Simulation summary

When Ni5ZrO4(BO3)2 in Pmc21 is calculated with r2SCAN+U, the hole effective density of states (Nv) at 300 K is 3.2e+20 per cm³, the separation of the two highest valence bands in the VBM spin channel is 0.00 eV and the energy distance to the opposite-spin VBM is 0.57 eV. We ran r2SCAN+U on BaSrLaWO$_{6}$ in P-1 and found that its hole effective density of states (Nv) at 300 K is 2.3e+20 per cm³, its separation of the two highest valence bands in the VBM spin channel is 0.01 eV and its energy distance to the opposite-spin VBM is 2.39 eV. When TlCd2MnBr8 in P-1 is calculated with r2SCAN+U+rVV10, the hole effective density of states (Nv) at 300 K is 1.2e+20 per cm³, the separation of the two highest valence bands in the VBM spin channel is 0.02 eV and the energy distance to the opposite-spin VBM is 0.07 eV. We ran r2SCAN+U+rVV10 on Cs4KCr3Cl12 in I4/mmm and found that its hole effective density of states (Nv) at 300 K is 1.2e+19 per cm³, its separation of the two highest valence bands in the VBM spin channel is 0.22 eV and its energy distance to the opposite-spin VBM is 1.98 eV. We ran r2SCAN+U on SrV$_{2}$(P$_{2}$O$_{7}$)$_{2}$ in P-1 and found that its hole effective density of states (Nv) at 300 K is 6.1e+20 per cm³, its separation of the two highest valence bands in the VBM spin channel is 0.08 eV and its energy distance to the opposite-spin VBM is 1.96 eV. When BaCd$_{2}$CoF$_{8}$ in P2/m is calculated with r2SCAN+U, the hole effective density of states (Nv) at 300 K is 9.7e+20 per cm³, the separation of the two highest valence bands in the VBM spin channel is 0.06 eV and the energy distance to the opposite-spin VBM is 0.84 eV. We ran r2SCAN+U+rVV10 on ordered Cs$_{0.5}$K$_{0.5}$VCl$_{4}$ in R-3 and found that its hole effective density of states (Nv) at 300 K is 7.7e+20 per cm³, its separation of the two highest valence bands in the VBM spin channel is 0.00 eV and its energy distance to the opposite-spin VBM is 1.74 eV. We ran r2SCAN+rVV10 on KPuGeS$_{3}$ in P2$_{1}$/m and found that its hole effective density of states (Nv) at 300 K is 7.9e+20 per cm³, its separation of the two highest valence bands in the VBM spin channel is 0.00 eV and its energy distance to the opposite-spin VBM is 0.74 eV. When (NH4)2CdNi(SCN)6 in P21/c is calculated with r2SCAN+rVV10, the hole effective density of states (Nv) at 300 K is 6.4e+19 per cm³, the separation of the two highest valence bands in the VBM spin channel is 0.00 eV and the energy distance to the opposite-spin VBM is 0.13 eV. We ran r2SCAN+U on Zr$_{11}$VO$_{24}$ in Pmm2 and found that its hole effective density of states (Nv) at 300 K is 7.6e+20 per cm³, its separation of the two highest valence bands in the VBM spin channel is 1.27 eV and its energy distance to the opposite-spin VBM is 1.25 eV. When BaSr$_{2}$CuF$_{8}$ in P-1 is calculated with DFT (r2SCAN), the hole effective density of states (Nv) at 300 K is 8.1e+20 per cm³, the separation of the two highest valence bands in the VBM spin channel is 0.24 eV and the energy distance to the opposite-spin VBM is 0.11 eV. We ran r2SCAN+U on Dy2V2O7 in Fd-3m and found that its hole effective density of states (Nv) at 300 K is 1.5e+21 per cm³, its separation of the two highest valence bands in the VBM spin channel is 0.00 eV and its energy distance to the opposite-spin VBM is 1.30 eV. We ran r2SCAN+U on Ni$_{2}$HfGeO$_{6}$ in R3 and found that its hole effective density of states (Nv) at 300 K is 9e+20 per cm³, its separation of the two highest valence bands in the VBM spin channel is 0.00 eV and its energy distance to the opposite-spin VBM is 0.10 eV. We ran r2SCAN+U+rVV10 on C$_{10}$H$_{32}$CoN$_{6}$O$_{16}$S$_{2}$ in P-1 and found that its hole effective density of states (Nv) at 300 K is 6.3e+20 per cm³, its separation of the two highest valence bands in the VBM spin channel is 0.23 eV and its energy distance to the opposite-spin VBM is 0.58 eV. We ran r2SCAN+rVV10 on Cs$_{2}$NaGdP$_{2}$ in Ibam and found that its hole effective density of states (Nv) at 300 K is 3.2e+19 per cm³, its separation of the two highest valence bands in the VBM spin channel is 0.29 eV and its energy distance to the opposite-spin VBM is 0.19 eV. When Na$_{2}$VSiO$_{4}$(CO$_{3}$) in P2$_{1}$/m is calculated with r2SCAN+U, the hole effective density of states (Nv) at 300 K is 2e+20 per cm³, the separation of the two highest valence bands in the VBM spin channel is 0.14 eV and the energy distance to the opposite-spin VBM is 1.23 eV.